Calculated properties

RPBE//rev-vdW-DF2 run on the reaction CHCHCCO* → C2H2* + CCO* on Cu(111) (remark: not checked against measurements) finished: reaction energy with each species adsorbed separately = 0.19 eV